Simulation summary

Q: What does B3LYP-D4/C-PCM give for the fifth transition state in the aqueous cleavage of the Si-Sn bond of Si(OH)3-SnH3 (a cluster model of SiGeSn) by water (3 further explicit waters, in pure water, associative path; at this point: H transfer)?
A: The r(Si–Sn_leaving) is 4.587 Å and the magnitude of the unstable-mode frequency is 1303 cm-1.

Q: What does B3LYP-D4/C-PCM give for the second intermediate species formed when an aqueous HF$_{2}$⁻ ion breaks the silicon–tin bond of the SiGeSn model compound SiF$_{3}$-SnH$_{3}$ (3 further explicit waters, etchant at 1 mol/L, associative path; at this point: adduct)?
A: The r(Si–Sn_leaving) is 2.677 Å.